Simulation summary

r²SCAN+rVV10 run on (010) surface of NiSi (indexed in Pnma with b as the shortest axis), initially clean, following adsorption of 14.2 nitrogen atoms per nm², simulation cell with a 1.13 nm² cross-section parallel to the surface (remark: a rebuilt layer, which a real surface needn't reach; the starting surface has a lower form) finished: mean Bader charge before the modification, lifted surface Si bonded to 3 N of the added atoms = 0.79 e, Bader charge after modification (mean), lifted surface Si bonded to 3 added N = 2.81 e, mean bond length before surface treatment for the retained back bonds to nickel of a lifted surface silicon atom binding 3 added N = 2.223 Å, average length of the intact Si–Ni back bonds after surface modification (lifted surface Si bonded to 3 added N) = 2.358 Å
r²SCAN on r²SCAN+rVV10 geometries run on uncovered (110) face of molybdenum, N atom (in C4H12N2Ti; bonded to 2 C and Ti) of the adsorbed product of the step Ti(NMe2)3* → Ti(NMe2)2* + NMe2* (earlier: Ti(NMe2)4 dissociates at its bond to NMe2), surface coverage 0.89 nm⁻² (remark: the product may have lower forms) finished: Q_Bader of N (ground state) = -1.27 e
GGA-PBEsol run on amorphous InGaZnO4 with 6.9 OH per nm², band of the O-H stretch of weakly hydrogen-bonded OH bonded to Ga and In (one mode per cell) at the reacting site after the step O-H* + SiH3(NiPr2) → O-SiH3* + HNiPr2, 1.2 nm² cell (remark: not checked against measurements; one small patch, and a learned potential made the glass; the product may have lower forms) finished: surface-normal component of the infrared intensity per cell = 61 km/mol
ωB97M-V//r²SCAN+rVV10 run on WCl5 on α-cristobalite SiO2(101) with 4.9 F/nm², adsorbed as the whole molecule, 0.61 per square nanometre (remark: not checked against measurements) finished: binding energy to the surface (negative if bound) = -0.51 eV
ωB97M-V//ωB97X-D3(BJ) run on gas-phase ligand exchange MoO2(acac)2 + Zn(C2H5)2 → MoO2(C2H5)(acac) + Zn(C2H5)(acac), acac: acetylacetonate (remark: not checked against measurements) finished: ΔH of reaction at 298 K = -28.5 kJ mol⁻¹, Gibbs free energy of reaction at 100 °C and 1 bar = -34.9 kJ mol⁻¹, Gibbs free energy of reaction at 200 °C and 1 bar = -36.8 kJ mol⁻¹, Gibbs free energy of reaction at 300 °C and 1 bar = -38.7 kJ mol⁻¹, Gibbs free energy of reaction at 400 °C and 1 bar = -40.6 kJ mol⁻¹
DD-RSH-CAM run on ordered Hf0.5Zr0.5O2 (P-1, no. 2), point defect Sr_Hf, alloy with ordered site occupancies (remark: a further charge may be stable) finished: upper limit of the stable charge-state range = 1 e, minimum stable charge state = -2 e
HSE run on α-Al2O3 (R-3c), C on Al's site next to Zn on Al's site, charge +1, spin 1/2, about C1 symmetry, nucleus: C with 3 O at 1.28 to 1.30 Å, part of the defect, 2.83 Å from the atom with the most spin finished: smallest-magnitude principal value of the ¹³C hyperfine tensor = -0.83 MHz, ¹³C hyperfine principal value A2 (intermediate in magnitude) = -0.94 MHz, principal ¹³C hyperfine coupling constant of largest magnitude = 1.48 MHz, core spin-polarisation contribution to the ¹³C Fermi contact term = 0.01 MHz
optB88-vdW//rev-vdW-DF2 run on overall reaction WBr5(g) + (5/4) SiH4(g) → W(s) + (5/4) SiBr4(g) + (5/2) H2(g) (remark: this method missed its lab check, putting depositions too far uphill) finished: E_elec(products) − E_elec(reactants) = -2.56 eV, ΔrG at 200 °C, pi = 1 bar for every gas = -3.28 eV, ΔrG at 300 °C, pi = 1 bar for every gas = -3.41 eV, ΔrG at 400 °C, pi = 1 bar for every gas = -3.54 eV
harmonic transition-state theory on rev-vdW-DF2 run on reaction (CH3)2NNH2* → N(CH3)2* + NH2* on Ru(0001) precovered with 1.9 (MeCp) per nm², 1.59 nm² of surface per periodic cell (remark: this method missed its lab check on clean surfaces' barriers; any barrier to entering the layer is left out; may be too fast, as any rise to the separated fragments isn't counted) finished: base-10 logarithm of the reaction probability per incident gas molecule at 300 °C, if not blocked by the layer = 0.0
HSE run on 4H-SiC, (Ti_Si–O_i) defect complex, 4H polytype, charge -1, spin 1/2, on the quasi-cubic site of Si, about Cs symmetry, nucleus: Si with 4 C at 1.84 to 1.91 Å, 2.97 Å from the atom with the most spin, mean of 2 alike (remark: this charge is never the stable one; sensitive to the k-mesh; rough, as it's sensitive to the k-mesh; the isotropic part lacks core polarization) finished: ²⁹Si isotropic hyperfine coupling constant = -7.33 MHz, anisotropic ²⁹Si hyperfine constant b (A∥ = a + 2b) = -1.92 MHz
r²SCAN+rVV10 run on hydroxylated monoclinic (-111) HfO2 with surface densities of 2.3 × 10¹⁴ cm⁻² terminal OH, 2.3 × 10¹⁴ cm⁻² bridging OH and 2.3 × 10¹⁴ cm⁻² H2O, N atom (in C6H18N3Sn; bonded to 2 C and Sn, and to Hf of the surface) of the adsorbed product of the step O-H* + Sn(NMe2)4 → O-Sn(NMe2)3* + HNMe2, surface coverage 0.76 nm⁻² (remark: the product may have lower forms) finished: length of the shortest nitrogen–carbon bond = 1.47 Å, distance from N to its farthest bonded C neighbor = 1.48 Å, bonded N–Sn distance = 2.21 Å, nitrogen–hafnium bond distance to the surface = 2.43 Å, perpendicular height above the outermost heavy atom of the adsorbate-free substrate = 0.5 Å
r²SCAN run on a-InGaZnO (In:Ga:Zn = 2:3:1), H atom (neighbours Zn at 1.72 Å (which has 4 O), In at 1.93 Å (3 O); nearest O at 2.43 and 2.47 Å) at an O vacancy holding one H (charge 0; as H on metal; the missing O was bonded to 2 In, 1 Ga and 1 Zn; nearest metals In at 2.0 Å, Zn at 2.2 Å, Ga at 2.4 Å, In at 2.9 Å and Ga at 3.5 Å) (remark: a learned potential made the glass; it may ionize in a larger cell; this form is never the stable one in HSE06) finished: spin-up minus spin-down s-electron count in the atomic PAW sphere = 0.029 electrons
r²SCAN+rVV10 run on amorphous Hf2Si2O5N2, reaction Hf-O + HCl → Hf-Cl + H-O of one molecule with one Hf-O bond, at one 2.02 Å bond picked for a low transition state, with the attacked Hf bonded to 3 O and 2 N, and the leaving O to 1 Si and 1 Hf at an angle of 104° to the bond (remark: a learned potential made the glass) finished: ZPE(pre-reaction complex) − ZPE(free molecule) − ZPE(empty glass) = 0.07 eV
DD-RSH-CAM run on ordered In0.25Al0.75As (P-43m, no. 215), point defect Ti_In, alloy with ordered site occupancies (remark: this method missed its lab check on levels) finished: PL band width W(300 K) for hole capture by the -1 state = 0.22 eV
r²SCAN+rVV10//rev-vdW-DF2 run on the reaction chd* → cyclo[CH2CHCHCHCHCH]* + H* on Rh(111) precovered with 11.9 H per nm², 1.01 nm² cell, chd: 1,3-cyclohexadiene (remark: the same calculation in rev-vdW-DF2 missed its lab check on clean surfaces' barriers; the slab's lower magnetic state isn't used; the clean surface's value is doubtful) finished: coverage-induced shift of the transition-state energy from its clean-surface value, both relative to the gas phase = 0.65 eV
DD-r²SCAN + one-dimensional multiphonon theory with HSE06 coupling run on zinc-blende Si0.5Ge0.5, (Ga_Si–V_Ge) defect complex, ordered alloy, total magnetic moment 1 μB for q = 0 and 2 μB for q = -1 (remark: the same atoms are lower as another defect; the spin is unsure; the carrier changes its orbital on the way; other routes probably dominate; such values missed their lab check badly, and real capture can be far faster) finished: direct multiphonon-emission cross section for conduction-band electron capture at 300 K, q = 0 = 8.5e-23 cm²
PBE0-D3(BJ)//ωB97X-D3(BJ) run on gas-phase abstraction Si(CH3)3(N(CH3)2) + O → Si(CH2)(CH3)2(N(CH3)2) + OH finished: ΔH of reaction at 298 K = -12.7 kJ mol⁻¹
HSE06 on r²SCAN geometries run on a-InGaZnO (In:Ga:Zn = 1:1:2), Ga atom (bonded to 4 O; 3.18 Å from the defect) at an O vacancy holding one H (charge -1; as H on metal; the missing O was bonded to 1 In, 1 Ga and 1 Zn; nearest metals Ga at 1.7 Å, In at 2.2 Å, Zn at 2.4 Å, Zn at 3.1 Å and Zn at 3.2 Å) (remark: such values missed their lab check; a learned potential made the glass; it may ionize in a larger cell; metals trap two of the electrons, and in HSE06 such forms are almost never as stable as charge +1) finished: ⁷¹Ga NMR quadrupolar coupling parameter C_Q = -15.9 MHz
B2GP-PLYP-D3(BJ)//ωB97X-D3(BJ) run on gas-phase dissociative ionization e⁻ + NiH(dmamp) → NiH⁺ + dmamp + 2 e⁻, dmamp: 1-dimethylamino-2-methyl-2-propoxo (remark: not checked against measurements) finished: thermodynamic threshold energy at 0 K = 12.37 eV
PBEsol ΔSCF on r²SCAN+rVV10 geometries run on clean AlN(10-10), surface N atom (bonded to 2 Al, and to Ta of the adsorbate; 0.3 Å above the adsorbate-free surface's top heavy atom) beside reacted TaCl5 (split into Cl4Ta (on Al and N) and Cl (on Al)), surface coverage 1.08 nm⁻² (remark: its lab check passed, but had no case like this; other products may be lower) finished: N 1s BE (vs. E_vac of the adsorbate-free surface, one-point calibration to experiment) = 401.93 eV, ΔEB(N 1s) relative to the substrate line = 0.58 eV
B3LYP-D4/C-PCM run on intermediate in the aqueous cleavage of the Si-O bond of Si(OH)3-OTi(OH)3 (a cluster model of a silicate of Ti) by acid hydrolysis with H3O⁺, 3 further explicit waters, etchant at 1 mol/L, associative path; at this point: adduct finished: internuclear distance of the scissile Si–O bond to the leaving group = 1.835 Å
r²SCAN+rVV10 run on TiN(111), with a full layer of O in the places of the next N, band of the symmetric Ti-O stretch of O bonded to three Ti (the higher in wavenumber of 2 such; one mode per cell), 0.9 nm² cell (remark: such values missed their lab check in r2SCAN+rVV10; an idealized termination) finished: harmonic vibrational wavenumber ν̃ = 615 cm^-1
HSE06 on r²SCAN geometries run on Zn2SnO4 (P4122) with W at 1.5×10²¹ cm⁻³ on 6.25% of Zn sites, charge-neutral periodic doping, site bonded to 6 oxygen atoms, cell fixed to the undoped r2SCAN lattice, dopant site symmetry 2, no spin-orbit interaction (remark: this method missed its lab check) finished: height of the Fermi level above the valence band top = 4.550 eV, absorption-edge blueshift = 1.308 eV, conduction-electron optical mass m_opt = 0.455 m_e, ωp (unscreened) = 2.16 eV
DD-PBE0 on HSE06 geometries run on β-Ga2O3 (C2/m, no. 12), point defect C_O, charge -1, spin 1/2, on the O site with 3 Ga at a mean 1.87 Å, about Cs symmetry, nucleus: Ga with 6 O at 1.94 to 2.12 Å, 3.43 Å from the atom with the most spin finished: ⁶⁹Ga quadrupole coupling constant = 13.7 MHz, Voronoi atomic spin population ρ = 0.000 electrons